First-principles data

gas-phase reaction Al(NH2)(NMe2)2 → Al(NH2)(NMe2) + NMe2 by a collision-limit estimate on CCSD(T)//PBE0-D3(BJ) (remark: not checked against measurements) → upper-bound log10 k(p→∞) at 200 °C, with k in s⁻¹ -22.5, upper-bound log10 k(p→∞) at 300 °C, with k in s⁻¹ -15.1, upper-bound log10 k(p→∞) at 400 °C, with k in s⁻¹ -9.9
*SiBr₃Cl → *SiBr₃ + *Cl on C54-TiSi₂(111) (Si-terminated) by harmonic transition-state theory on r2SCAN+rVV10//rev-vdW-DF2 (remark: the same calculation in rev-vdW-DF2 missed its lab check on barriers) → log10 of the forward rate coefficient in s⁻¹ at 200 °C 5.5, log10 of the forward rate coefficient in s⁻¹ at 300 °C 6.7, log10 of the forward rate coefficient in s⁻¹ at 400 °C 7.6, log10(k_rev/s⁻¹) at 300 °C, per site at unit coverages -0.3, log10 of the reaction probability per incident gas molecule at 300 °C -6.5
wurtzite-structure GaN with 50% of its cation sites occupied by Er, 0 GPa, Ga₂₄Er₂₄N₄₈ quasirandom supercell, single configuration by r2SCAN+rVV10 (remark: not checked against measurements) → a 3.523 Å, c-axis length 5.228 Å
c-BN, missing N atom, charge +2, spin 1/2, about Td symmetry, nucleus: B with 4 N at 1.55 to 1.57 Å, 2.57 Å from the atom with the most spin, mean of 12 alike by DD-PBE0 on HSE06 geometries (remark: the sign means little, as η is near 1) → ¹¹B quadrupolar coupling constant C_Q 0.36 MHz
initially bare Ni(100), after adsorbing 1.0 H per nm², reaction 1/2 H2(g) → H(surface), 0.96 nm² cell by r2SCAN+rVV10 (remark: this method missed its lab check) → mean ΔE_rxn from zero up to this coverage -0.61 eV
ZnTe, Au substituting for Zn by r2SCAN+rVV10 → gold Bader net charge at a total defect charge of 0 -0.26 e, gold Bader net charge at a total defect charge of -1 -0.30 e
SiHI₃_ads → SiI₃_ads + H_ads on silicon-terminated Mo₃Si(110) by harmonic transition-state theory on RPBE//rev-vdW-DF2 (remark: it probably has a faster way to split; only an estimate, as no saddle converged) → log10 of the forward rate coefficient in s⁻¹ at 200 °C 3.4, log10 of the forward rate coefficient in s⁻¹ at 300 °C 5.1, log10 of the forward rate coefficient in s⁻¹ at 400 °C 6.3, log10(k_rev/s⁻¹) at 300 °C, per site at unit coverages 2.5, log10 of the reaction probability per incident gas molecule at 300 °C -6.4
neutral He atom interacting with a neutral Rh atom in vacuum, lowest-energy electronic solution found, head-on encounter, energy as E_CM by scalar-relativistic ωB97M-V (remark: not checked against measurements) → minimum internuclear distance at a collision energy of 1 eV 1.450 Å, minimum internuclear distance at a collision energy of 3 eV 1.282 Å, minimum internuclear distance at a collision energy of 10 eV 1.067 Å, minimum internuclear distance at a collision energy of 30 eV 0.853 Å, minimum internuclear distance at a collision energy of 100 eV 0.622 Å, minimum internuclear distance at a collision energy of 300 eV 0.4404 Å
MoSi2 (I4/mmm), Li migration by the interstitial mechanism by PBEsol on r2SCAN geometries (remark: not checked against measurements; may not be converged with the cell's size) → formation energy of the highest transition state for Li migration, referenced to bulk Li 5.29 eV
WO(C₂H₄)F₃* → WOF₃* + C₂H₄* on W(110) by rev-vdW-DF2 (remark: this method missed its lab check) → intrinsic activation energy of the surface step, from the adsorbed reactant 0.36 eV
amorphous SiO2 with 4.1 OH per nm², reaction O-[C3H9Si]* + Ta(NMe2)5 → O-Ta(NMe2)4* + [C3H9Si]NMe2 (Ta(NMe2)5 = pentakis(dimethylamido)tantalum) at a full inhibitor layer of (dimethylamino)trimethylsilane (bound by SiMe3(NMe2) + H* → SiC3H9* + C2H7N; 2.8 per nm²), 1.45 nm² cell, gas at 10 Pa by transition-state theory on optB88-vdW//r2SCAN+rVV10 (remark: not checked against measurements; from a constrained structure, not a true saddle; one patch of a glass that a learned potential made; the final products' energy is unknown; the slab has a lower form; with estimated vibrations) → log10 of the net rate per site in s⁻¹ at 150 °C, ignoring competing reactions -34.8, log10 of the net rate per site in s⁻¹ at 250 °C, ignoring competing reactions -28.8, log10 of the net rate per site in s⁻¹ at 350 °C, ignoring competing reactions -24.6
non-crystalline In–Ga–Zn oxide with [In]:[Ga]:[Zn] = 4:1:1, O atom (neighbours Ga at 1.79 Å (which has 3 O), Zn at 1.90 Å (4 O), In at 2.08 Å (6 O); 3.0 Å from the defect) at an O vacancy (charge +1; the missing O was bonded to 1 In, 1 Ga and 2 Zn; nearest metals Ga at 1.8 Å, In at 2.3 Å, Zn at 2.3 Å, Zn at 2.5 Å and Zn at 3.4 Å) by LAK on r2SCAN geometries (remark: a learned potential made the glass; it may ionize in a larger cell; this form is never the stable one in HSE06) → integrated s spin density within the atom's PAW sphere 0.006 electrons, p spin population ρ_p inside the atom's PAW sphere 0.047 electrons
fully passivated Ge(100)-2×1 with one SH on each dimer atom along one side of the row and one H on each along the other, band of the Ge-S stretch of SH bonded to Ge (mixed with the motion of the slab's own bonds; 4 modes per cell), cell area 1.3 nm² by rev-vdW-DF2 (remark: not checked against measurements) → out-of-plane IR intensity per cell 18 km/mol
a-InGaZnO₄ model prepared by cooling at 270 K/ps, Zn atom (bonded to 5 O at 1.94 to 2.31 Å), no defects, quench #8 by LAK on r2SCAN geometries (remark: such values missed their lab check; a learned potential made the glass; the sign means little, as η is near 1) → C_Q(⁶⁷Zn) -19.3 MHz
non-crystalline HfO₂ with 6.7 surface OH groups per square nanometer, reaction O-H* + Hf(NO3)4 → O-Hf(NO3)3* + HNO3, 1.19 nm² supercell by optB88-vdW//r2SCAN+rVV10 (remark: r2SCAN+rVV10 missed its lab check on barriers; one patch of a glass that a learned potential made) → E_TS relative to the separated reactants -1.52 eV
gas-phase dissociation ZnMe(OCH2CF3)⁺ → Zn(OCH2CF3) + CH3⁺ by ωB97M-V//ωB97X-D3(BJ) (remark: not checked against measurements) → ΔE of dissociation at 0 K 3.36 eV
a-In-Ga-O (cation ratio In:Ga = 1:1), O atom (bonded to 3 Ga; 3.86 Å from the defect) at interstitial H (charge +1; as a hydroxyl; nearest metals Ga at 2.5 Å, Ga at 2.7 Å, In at 2.7 Å, In at 2.7 Å and Ga at 2.8 Å) by r2SCAN (remark: not checked against measurements; a learned potential made the glass; without the cell's charged background, about 0.2 eV higher per unit of positive charge; with the core hole its sign may differ) → initial-state ΔBE(O 1s) vs. the O mean in the defect-free film 0.54 eV, O 1s binding energy shift without final-state effects, relative to the same atom in the absence of the defect 0.06 eV
aqueous process yielding Si(CH₃)₂(OSiH₃)(OP(O)(OH)₂) + SiH₃(OH) from Si(CH₃)₂(OSiH₃)₂ + H₃PO₄, 1 M undissociated species in pure water, implicit solvent only by r2SCAN-D4/SMD//B3LYP-D4 (remark: checked against only a few measurements) → change in Gibbs energy on reaction at 25 °C 7.0 kJ/mol
the reaction AlHCl* → AlH* + Cl* on Al/Co-terminated CoAl(110) by harmonic transition-state theory on rev-vdW-DF2 (remark: this method missed its lab check on barriers) → log10 of the forward rate coefficient in s⁻¹ at 200 °C 1.8, log10 of the forward rate coefficient in s⁻¹ at 300 °C 3.6, log10 of the forward rate coefficient in s⁻¹ at 400 °C 4.9, log10(k_rev/s⁻¹) at 300 °C, per site at unit coverages 9.3
neutral Ne atom interacting with a neutral Ag atom in vacuum, lowest-energy electronic solution found, head-on encounter, energy as E_CM by scalar-relativistic Hartree-Fock (remark: not checked against measurements) → minimum internuclear distance at a collision energy of 1000 eV 0.4888 Å, minimum internuclear distance at a collision energy of 3000 eV 0.3206 Å
amorphous AlF₃ model, reaction Al* + 3 F* + C2H6(g) → Al vacancy + AlF2(C2H5)(g) + HF(g) at a top Al atom (originally bonded to 5 F), 1.39 nm² surface cell by r2SCAN+rVV10 (remark: this method missed its lab check on which materials etch; one site of one small amorphous model) → overall reaction energy per atom removed 6.26 eV
freestanding (112̄0)-oriented film of wurtzite ZnO (P63mc, 10 cation layers thick), per face and per 29 Å² cell: 1 O exchanged, each for 2 F by one-shot HSE06 on r2SCAN+rVV10 orbitals and geometries (remark: not checked against measurements) → surface energy per unit area (mean of both faces, relative to the crystal and free HF and H2O at 0 K) 0.5 J m-2, energy relative to the bulk wurtzite (P63mc) phase and free HF and H2O at 0 K 82.2 meV per cation, E_sub per substitution of 2 F for one O on the pristine slab, using HF and producing H₂O (negative when energetically favoured) -1.066 eV, shift in bulk-based ionization potential from the bare-slab value (averaged over both surfaces) 0.30 eV
the gas-phase dissociation PFCl2⁺ → PCl2⁺ + F by ωB97M-V//ωB97X-D3(BJ) (remark: not checked against measurements) → ΔE of dissociation at 0 K 3.38 eV
GaN, complex of a native N interstitial and B substituting for Ga, charge +1, spin 1, about Cs symmetry, nucleus: Ga with 4 N at 1.96 to 2.03 Å, 3.37 Å from the atom with the most spin by r2SCAN on HSE06 geometries (remark: the isotropic part lacks core polarization; in a test radical the isotropic part was over 25% off the all-electron value) → ⁶⁹Ga isotropic hyperfine coupling -11.2 MHz, Ga-69 dipolar hyperfine constant A_dip (A∥ = A_iso + 2A_dip) 0.98 MHz
gas-phase reaction Al(N(CH3)2)2I → Al(N(CH3)2)I + N(CH3)2 by optB88-vdW//PBE0-D3(BJ) (remark: not checked against measurements) → enthalpy change for the reaction at 298 K 345.6 kJ/mol
ordered Ga₀.₁₂₅Al₀.₈₇₅N (Cm), Sb substituting for Al, ordered-alloy cell, site 4b, N coordination number 4, mean interatomic distance to these N atoms 1.89 Å by r2SCAN with HSE06 band edges (remark: an unsure finite-size correction; such peaks were too low in GaN) → PL band maximum ħω_max for radiative capture of a VBM hole in charge state +1 2.07 eV
oxidation of the Si–Si bond in the silicon cluster model SiH₂(OH)-SiF₃ by HO₂⁻ in aqueous solution, with 3 more explicit water molecules and 1 mol dm⁻³ etchant, oxidation in more than one step, not the most favourable route found by r2SCAN-D4/SMD//B3LYP-D4 (remark: this method missed its lab check) → overall free-energy barrier ΔG‡ (25 °C, largest climb from the reactants or any earlier minimum) 11.2 kJ/mol
the gas-phase dissociative ionization e⁻ + MgH(OH) → MgH + OH⁺ + 2 e⁻ by PBE0-D3(BJ)//ωB97X-D3(BJ) (remark: not checked against measurements) → 0 K thermochemical threshold energy 17.44 eV
W(NH₂)₂⁺ → W(NH₂)⁺ + NH₂ (gas phase) by ωB97M-V//ωB97X-D3(BJ) (remark: not checked against measurements) → ΔE of dissociation at 0 K 4.35 eV
Nb₂N (P3̄1m), Al diffusing by the vacancy mechanism, on the Nb sublattice, in a pair with one Nb vacancy by PBEsol on r2SCAN geometries (remark: not checked against measurements; activation energies built on it missed their lab check) → in-plane migration barrier, (001) plane 3.07 eV, E_m (3D), upper bound 3.44 eV, highest saddle-point energy for solute jumps, relative to the most stable solute–vacancy pair 1.34 eV
Mo_5/NH-TiN(111) (full NH layer on the next N sites) by r2SCAN+rVV10 (remark: an idealized termination; this method missed its lab check; reactions weren't searched for, so a lower one may exist) → energy of the surface-bond-breaking configuration relative to the lowest-energy intact configuration -2.89 eV
Gd-doped monoclinic HfO₂ (P21/c) with Gd on 6.25% of cation sites and charge-compensating vacancies on 1.56% of O sites, epitaxially strained to the (111) plane of the polar phase at 0% biaxial strain, in its own lowest-energy orientation, single Hf₃₀Gd₂O₆₃ SQS by r2SCAN (remark: not checked against measurements; the monoclinic phase is strongly distorted) → ⟨ε^S⟩, static relative permittivity 25.0, clamped static ε_⊥, with the long axis at approx. 55° and the twofold axis at approx. 55° to the film normal and the normal within its acute angle 22.6, mean electronic dielectric constant 4.49, lowest principal static dielectric constant at constant strain 16.2, intermediate principal static dielectric constant (strain-clamped) 23.1, largest principal static ε_r at constant strain 35.6